Crystal  Symmetry  System  Theory  Remark  Result
ZrGeSeS3  Cmc21  -  r2SCAN+rVV10  -  Zr RMS displacement per axis at 0 K 0.037 Å; Ge RMS displacement per axis at 0 K 0.042 Å; Se RMS displacement per axis at 0 K 0.041 Å; S RMS displacement per axis at 0 K 0.053 Å
CoRhAl2  P4/mmm  -  r2SCAN  -  Curie-Weiss temperature θ_CW 147 K; maximum magnon velocity 130 km/s; lowest spin-wave speed c_min 51 km/s
Na3OsBr8  C222  189Os Mössbauer spectrum  r2SCAN+rVV10  -  nuclear quadrupole coupling constant of osmium -1.31 mm/s; EFG V_zz (Os) -1.84 ×10²¹ V/m²; asymmetry parameter η of the Os EFG tensor 0.66
amorphous Mn47P24Sc15Co14  -  -  r2SCAN  a learned potential made the glass  specific heat capacity in the harmonic approximation at 500 K 0.499 J g⁻¹ K⁻¹; specific heat capacity in the harmonic approximation at 600 K 0.505 J g⁻¹ K⁻¹
Zr2Pd2AlBi  I-42d  -  r2SCAN  -  h⁺ polaron eff. mass 1.4 m_0
cubic lead scandium tantalate  Fm-3m, #225  p-type conduction  HSE06 + spin-orbit coupling  -  Seebeck coefficient at 300 K and a carrier concentration of 1e+18 cm⁻³ 504 μV/K; Seebeck coefficient at 300 K and a carrier concentration of 1e+19 cm⁻³ 308 μV/K; Seebeck coefficient at 300 K and a carrier concentration of 1e+20 cm⁻³ 132 μV/K; Seebeck coefficient at 300 K and a carrier concentration of 1e+21 cm⁻³ 40 μV/K
film of Pd2Si(10-10) (P-62m) on CuAl(11-2) (C2/m)  -  -  r2SCAN+rVV10  -  ideal work of separation (W_sep) 2.88 J m⁻²; minimum distance across the interface d_min 2.36 Å; ΔΦ (Pd2Si relative to CuAl) 0.44 eV
FePS  P21/c  electrons  HSE06 + spin-orbit coupling  -  Seebeck coefficient at 600 K and a carrier concentration of 1e+18 cm⁻³ -701 μV/K; Seebeck coefficient at 600 K and a carrier concentration of 1e+19 cm⁻³ -503 μV/K; Seebeck coefficient at 600 K and a carrier concentration of 1e+20 cm⁻³ -307 μV/K; Seebeck coefficient at 600 K and a carrier concentration of 1e+21 cm⁻³ -135 μV/K
V2MoRh  P4/mmm, #123  -  r2SCAN  -  Curie point temperature 70 K; T_ord (mean field) 89 K; Curie-Weiss temperature θ_CW 89 K
C9H5N  P-1  -  r2SCAN+rVV10  -  mean net atomic charge of H from Bader analysis 0.10 e
AuGa2Se4  P-42m, #111  gold-197 Mössbauer spectra  r2SCAN+rVV10  -  Au quadrupole splitting -0.84 mm/s; EFG V_zz (Au) -7.96 ×10²¹ V/m²; asymmetry parameter η of the Au EFG tensor 0.00
Zn3In2Se6  R3, #146  In_i, under the most favorable growth conditions for the defect  r2SCAN+rVV10 with HSE06 band edges  further charges may be stable  formation energy ΔE_f with the Fermi level at the center of the bandgap 0.72 eV
amorphous Se0.84S0.09Sb0.07  -  -  r2SCAN+rVV10  -  average coordination number 2.080; energy of formation 0.042 eV/atom
Ba3Zn2As2P2  C2/m, #12  -  r2SCAN+rVV10  -  asymmetry parameter η of the Zn EFG tensor 0.30
R-3m MgCN2(01-12) on I23 Bi12GeO20(100)  -  -  r2SCAN+rVV10 with HSE06 band edges  -  valence band offset (MgCN2 relative to Bi12GeO20) 0.77 eV; conduction band offset (MgCN2 relative to Bi12GeO20) 2.58 eV
SrMnRuAs2  I-4m2, #119  -  r2SCAN + spin-orbit coupling  -  Mn orbital moment for magnetization along [−0.05 0 1] 0.028 Bohr magnetons; As orbital moment for magnetization along [−0.05 0 1] 0.004 Bohr magnetons; orbital moment μ_L of Mn for b-axis magnetisation 0.024 Bohr magnetons
Ca3BN3  P4/mmm, #123  B_i, under the most favorable growth conditions for the defect  r2SCAN with HSE06 band edges  further charges may be stable  formation energy ΔE_f with the Fermi level at the center of the bandgap 0.56 eV
BaSr2OsO6(O2)  P2/m, #10  -  r2SCAN  -  EFG V_zz (Os) 14.0 ×10²¹ V/m²; asymmetry parameter η of the Os EFG tensor 0.08; Os quadrupolar coupling magnitude 292 MHz; highest nuclear quadrupole resonance frequency of osmium 146 MHz
amorphous Fe0.6P0.24B0.1Ta0.06  -  -  r2SCAN  a learned potential made the glass; the density missed its lab check  elastic modulus 137.845 GPa; mean coordination by solid-angle shells 11.180; mean bond length by solid-angle shells 2.501 Å
AuGeSe3  C2/m, #12  gold-197 Mössbauer spectra  r2SCAN+rVV10  -  Au quadrupole splitting 2.86 mm/s; EFG V_zz (Au) 26.7 ×10²¹ V/m²; asymmetry parameter η of the Au EFG tensor 0.21
Co2Ir6Ga  P42/mnm  -  r2SCAN + spin-orbit coupling  -  local orbital moment on Co for spin quantisation along the c axis 0.058 Bohr magnetons; local orbital moment on Ga for spin quantisation along the c axis -0.001 Bohr magnetons; m_L(Co) with spins along the a direction 0.064 Bohr magnetons; m_L(Ga) with spins along the a direction -0.003 Bohr magnetons
Bi2Te2Se on WSe2  -  -  r2SCAN+rVV10 with HSE06 band edges  -  conduction band offset (Bi2Te2Se relative to WSe2) -1.539 eV
Pt2PdIn  P4/mmm, #123  -  r2SCAN  -  EFG V_zz (Pt) -9.97 ×10²¹ V/m²; asymmetry parameter η of the Pt EFG tensor 0.06
Sr3GaN3  P6_3/m, #176  Ga_i  r2SCAN with HSE06 band edges  further charges may be stable  charge-state transition level (3+/2+) referenced to the VBM 0.23 eV
Sr4Ir6O19  I23, #197  iridium-193 Mössbauer spectra  r2SCAN  -  Ir quadrupole splitting -3.09 mm/s; EFG V_zz (Ir) -20.0 ×10²¹ V/m²; asymmetry parameter η of the Ir EFG tensor 0.05
Ba3Hf2O7  I4/mmm, #139  Ba_Hf, under the most favorable growth conditions for the defect  r2SCAN with HSE06 band edges  -  formation energy ΔE_f with the Fermi level at the center of the bandgap 2.62 eV
PKU-5 (Al4B6O15)  -  interstitial B, in the growth that favours it most  r2SCAN with HSE06 band edges  further charges may be stable  energy of formation for net charge +3 with the electron chemical potential at the VBM -5.67 eV; energy of formation for net charge +1 with the electron chemical potential at the VBM -0.16 eV
alpha-LiSiON  -  -  r2SCAN  signs depend on the cell's orientation  clamped-ion electro-optic coefficient r33 -0.08 pm/V; clamped-ion electro-optic coefficient r13 -0.11 pm/V; clamped-ion electro-optic coefficient r51 -0.11 pm/V
Pt4Au  R-3m, #166  -  r2SCAN  -  EFG V_zz (Au) -1.09 ×10²¹ V/m²; asymmetry parameter η of the Au EFG tensor 0.00; Au quadrupolar coupling magnitude 14.4 MHz; highest nuclear quadrupole resonance frequency of gold 7.19 MHz
NiAuZn4  C2/m, #12  -  r2SCAN  -  EFG V_zz (Au) 12.0 ×10²¹ V/m²; asymmetry parameter η of the Au EFG tensor 0.95; Au quadrupolar coupling magnitude 159 MHz; highest nuclear quadrupole resonance frequency of gold 90.8 MHz
AuAsO3  C2/m  197Au Mössbauer spectrum  r2SCAN  -  Au quadrupole splitting -1.73 mm/s; EFG V_zz (Au) -16.3 ×10²¹ V/m²; asymmetry parameter η of the Au EFG tensor 0.00
AgAlP2Se6  C2, #5  -  r2SCAN+rVV10  -  Ag RMS displacement per axis at 0 K 0.058 Å; Al RMS displacement per axis at 0 K 0.056 Å; P RMS displacement per axis at 0 K 0.047 Å; Se RMS displacement per axis at 0 K 0.045 Å